DFT results

1. Fe2O(BO3) warwickite (P21/c): r2SCAN+U ρ 4.44 g/cm3, energy relative to competing phases 25 meV/atom